{"formula": "methylated amorphous SiO2 with 2.8 Si-CH3/nm² and 1.4 OH/nm² (model of SiOCH)", "case": "reaction O-H* + Ru(EtCp)(NC4H4) → O-Ru(EtCp)* + pyrrole (Ru(EtCp)(NC4H4) = (ethylcyclopentadienyl)(pyrrolyl)ruthenium) at a full inhibitor layer of bis(dimethylamino)dimethylsilane (bound by SiMe2(NMe2)2 + H* → SiC4H12N* + C2H7N; 0.7 per nm²), 1.45 nm² cell, gas at 10 Pa", "xc": "transition-state theory on ωB97M-V//r2SCAN+rVV10", "remark": "not checked against measurements; one patch of a glass that a learned potential made; the slab may have a lower form; with estimated vibrations", "Arrhenius activation energy for desorption of the gaseous product at 250 °C [eV]": 0.64, "250 °C desorption rate constant of the gaseous product, as log10(k/s⁻¹)": 11.3}
{"formula": "a-Ta2O5 with a surface OH coverage of 4.7 per nm²", "case": "reaction C5H7O2* + H2O → Hacac + OH* at a full inhibitor layer of acetylacetone (enol) (bound by Hacac + OH* → C5H7O2* + H2O; 3.1 per nm²), 1.27 nm² cell, gas at 10 Pa", "xc": "transition-state theory on r2SCAN+rVV10", "remark": "this method missed its lab check on layers' densities and losses; one patch of a glass that a learned potential made; the slab has a lower form; with estimated vibrations", "Arrhenius activation energy for desorption of the gaseous product at 250 °C [eV]": 1.40, "log10 of the frequency factor for desorption of the gaseous product in s⁻¹ at 250 °C": 19.6, "250 °C desorption rate constant of the gaseous product, as log10(k/s⁻¹)": 6.2}
{"formula": "amorphous HfO2 with 6.7 OH per nm²", "case": "reaction [C4H10O3P]H* + Ru(EtCp)2 → [C4H10O3P]Ru(EtCp)* + EtCpH (Ru(EtCp)2 = bis(ethylcyclopentadienyl)ruthenium) at a full inhibitor layer of butylphosphonic acid (bound by BuPO3H2 + OH* → PC4H10O3* + H2O; 3.3 per nm²), 1.19 nm² cell, gas at 10 Pa", "xc": "transition-state theory on ωB97M-V//r2SCAN+rVV10", "remark": "not checked against measurements; one patch of a glass that a learned potential made; with estimated vibrations", "Arrhenius activation energy for desorption of the gaseous product at 250 °C [eV]": 0.69, "250 °C desorption rate constant of the gaseous product, as log10(k/s⁻¹)": 12.1}
{"formula": "a-Si3N4 with 4.3 NH2/nm² and 4.3 NH/nm²", "case": "reaction NH2* + BuSH → SBu* + NH3 (BuSH = butanethiol), 1.16 nm² cell, gas at 10 Pa", "xc": "transition-state theory on optB88-vdW//r2SCAN+rVV10", "remark": "not checked against measurements; its edge-sharing tetrahedra may be unusually reactive; one patch of a glass that a learned potential made; the slab has a lower form", "Arrhenius activation energy for desorption of the gaseous product at 250 °C [eV]": 0.46, "250 °C desorption rate constant of the gaseous product, as log10(k/s⁻¹)": 10.4}
{"formula": "amorphous MoO3 with 4.1 × 10¹⁴ OH/cm² (model of Mo native oxide)", "case": "reaction O-H* + Ru(EtCp)2 → O-Ru(EtCp)* + EtCpH (Ru(EtCp)2 = bis(ethylcyclopentadienyl)ruthenium), 1.46 nm² cell, gas at 10 Pa", "xc": "transition-state theory on rev-vdW-DF2//r2SCAN+rVV10", "remark": "not checked against measurements; one patch of a glass that a learned potential made", "Arrhenius activation energy for desorption of the gaseous product at 250 °C [eV]": 1.00, "250 °C desorption rate constant of the gaseous product, as log10(k/s⁻¹)": 9.1}
{"formula": "a-Al2O3 with a surface OH coverage of 7.2 per nm²", "case": "reaction triazole* → triazole at a full inhibitor layer of 1,2,4-triazole (bound by triazole + OH* → C2H2N3* + H2O; 2.7 per nm²), 1.11 nm² cell", "xc": "transition-state theory on HSE06-D3(BJ)//r2SCAN+rVV10", "remark": "r2SCAN+rVV10 missed its lab check on layers' densities and losses; one patch of a glass that a learned potential made; the slab has a lower form", "Arrhenius activation energy for desorption of the gaseous product at 250 °C [eV]": 1.20, "250 °C desorption rate constant of the gaseous product, as log10(k/s⁻¹)": 6.2}
{"formula": "amorphous InGaZnO4 with 6.9 OH per nm²", "case": "reaction [C4H9S]* + MoO2Cl2 → Cl* + [C4H9S]MoO2Cl at a full inhibitor layer of butanethiol (bound by BuSH + OH* → C4H9S* + H2O; 5.2 per nm²), less one molecule per cell,, 1.16 nm² cell, gas at 10 Pa", "xc": "transition-state theory on r2SCAN+rVV10", "remark": "not checked against measurements; one patch of a glass that a learned potential made; the separated products may be too high; the slab has a lower form; with estimated vibrations", "Arrhenius activation energy for desorption of the gaseous product at 400 °C [eV]": 0.77, "log10 of the frequency factor for desorption of the gaseous product in s⁻¹ at 400 °C": 18.6, "400 °C desorption rate constant of the gaseous product, as log10(k/s⁻¹)": 12.9}
{"formula": "(3 NH2 + 1 NH3) per 4 top Al atoms on AlN(0001)", "case": "reaction Mo(cht)(CO)3 → Mo(cht)(CO)2* + CO (Mo(cht)(CO)3 = tricarbonyl(cycloheptatriene)molybdenum), 1.00 nm² cell, gas at 10 Pa", "xc": "transition-state theory on HSE06-D3(BJ)//r2SCAN+rVV10", "remark": "not checked against measurements; the polar slab has an unscreened field", "Arrhenius activation energy for desorption of the gaseous product at 250 °C [eV]": 0.13, "250 °C desorption rate constant of the gaseous product, as log10(k/s⁻¹)": 12.4}